BaOsRhP2 in I-4m2 by r²SCAN → lattice parameter along the a axis 3.993 Å, cell length c 12.59 Å, mass density 8.148 g/cm3, mean distance to the closest neighbouring atom 2.551 Å, average nearest-neighbor distance around Os (CN = 4) 2.333 Å
HgIn4P4S in R3m, As(S), site fraction 1/4 by r2SCAN+D3(BJ)-ATM (remark: doubtful: the moment doesn't fit the electron count, so bands are partly filled on this k-mesh) → total spin moment m_s of the cell 0.556 μB, largest on-site spin moment 0.148 μB
Hf4C3N in P4/mmm by PET-MAD-S 1.6 (machine-learned potential) → V/N 12.3 Å³/atom
GaAl2As3 in P6_3mc by GW (G₀W₀@r2SCAN) → calculated VBM–CBM gap 1.84 eV
TiF in R-3m, sheet, 1 layer by rVV10 → energy of cleavage 0.35 J m-2
AlB2 (aluminum diboride) in P6/mmm, Ir(Al), site fraction 1/24 by LDA → DOS within ~0.4 eV of E_F 0.140 states/eV per atom
In7GaAs8 in P2, Si substituting for As (site 4 of 4), 1 in 16 by HSE → calculated widest band gap in the vicinity of the Fermi level 0.422 eV, calculated ε(lowest unoccupied) − ε(highest occupied) 0.000 eV
Ca2TaPt3Si4 in C222, Au substituting for Pt (4-fold site), 1 in 9 by MACE-MPA-0 (machine-learned potential) → substitutional energy 1.23 eV
BaPt2P in Fddd by LDA → DOS within ~0.4 eV of E_F 0.383 states/eV per atom
Ca3Pt3Ni2PdGe6 in F222 by GGA-PBEsol → mass density 8.522 g/cm3, mean distance to the closest neighbouring atom 2.557 Å, lattice parameter along the a axis 5.917 Å, cell length b 10.09 Å, cell length c 17.82 Å, average nearest-neighbor distance around Pd (CN = 4) 2.572 Å
HfSi2 (hafnium disilicide) in C2/c, In(Hf), site fraction 1/10 by r²SCAN → lattice parameter along the a axis 3.675 Å, cell length b 14.90 Å, cell length c 3.638 Å, ⟨d_NN⟩ (dopant site, 10-fold coordination) 2.881 Å, ΔV/V (per-atom volumes) 2.594 %
Co2AlSi2 in P-3m1, Au(Al), site fraction 1/6 by LDA (remark: doubtful: it includes the strain energy of another functional's geometry) → substitutional energy 2.41 eV